First-principles data

pair of neutral Cd and Ta atoms in vacuum, lowest state identified, negative values mean the tantalum end is negative by scalar-relativistic r2SCAN => dipole moment with the atoms 0.9 Å apart 1.14 D, dipole moment with the atoms 1 Å apart 1.58 D, dipole moment with the atoms 1.1 Å apart 2.20 D, dipole moment with the atoms 1.2 Å apart 2.77 D, dipole moment with the atoms 1.3 Å apart 3.08 D, dipole moment with the atoms 1.4 Å apart 3.06 D
amorphous Al2O3 with 7.2 OH per nm², reaction OH* + aniline → NHPh* + H2O, 1.11 nm² cell, gas at 10 Pa by transition-state theory on optB88-vdW//r2SCAN+rVV10 (remark: r2SCAN+rVV10 missed its lab check on sticking probabilities; one patch of a glass that a learned potential made; the slab has a lower form) => log₁₀ of the net reaction rate per surface site (s⁻¹) at 150 °C, side reactions ignored -5.0, log₁₀ of the net reaction rate per surface site (s⁻¹) at 250 °C, side reactions ignored -2.1, log₁₀ of the net reaction rate per surface site (s⁻¹) at 350 °C, side reactions ignored -1.8, log₁₀ of the net reaction rate per surface site (s⁻¹) at 450 °C, side reactions ignored -1.7